CsScGeBr3Cl3 in P1
functional: GGA-PBEsol
remark: doubtful
directional harmonic mean hole mass ⟨1/mh*⟩⁻¹: 5.543 mₑ

LiTaRuPb in F-43m
functional: SCAN
directional harmonic mean hole mass ⟨1/mh*⟩⁻¹: 0.575 mₑ

orthorhombic Rb₂TeS₂ in Cmc2₁
functional: r²SCAN
directional harmonic mean hole mass ⟨1/mh*⟩⁻¹: 1.575 mₑ

CaO3 in Aea2
functional: r²SCAN
directional harmonic mean hole mass ⟨1/mh*⟩⁻¹: 1.981 mₑ

SrAgI2Br in C2
functional: r2SCAN+D3(BJ)
directional harmonic mean hole mass ⟨1/mh*⟩⁻¹: 1.737 mₑ

cubic TiAuGa in F-43m
functional: TASK
directional harmonic mean hole mass ⟨1/mh*⟩⁻¹: 0.811 mₑ

rhombohedral LuSc₃O₆ in R3
functional: DFT-LDA
remark: doubtful
directional harmonic mean hole mass ⟨1/mh*⟩⁻¹: 1.887 mₑ

rhombohedral Zn₂Ga₃AlO₈ in R-3m
functional: PBEsol+D3(BJ)
remark: doubtful
directional harmonic mean hole mass ⟨1/mh*⟩⁻¹: 1.589 mₑ

rhombohedral RbAlC₂O₆ in R-3
functional: GGA-PBEsol
remark: doubtful
directional harmonic mean hole mass ⟨1/mh*⟩⁻¹: 3.905 mₑ

orthorhombic Ga₂Al₃P₄As in Imm2
functional: r2SCAN+D4
directional harmonic mean hole mass ⟨1/mh*⟩⁻¹: 0.292 mₑ

rhombohedral SnPbHf₂O₆ in R3m
functional: GGA-PBEsol
remark: doubtful
directional harmonic mean hole mass ⟨1/mh*⟩⁻¹: 0.913 mₑ

orthorhombic Cs₂AuAs in Cmcm
functional: GGA-PBEsol
directional harmonic mean hole mass ⟨1/mh*⟩⁻¹: 0.806 mₑ
shear modulus (VRH average): 6.06 GPa
Hill-averaged Young's modulus: 16.31 GPa
ν_VRH: 0.346
longitudinal wave speed cL in a polycrystal: 2.009 km s⁻¹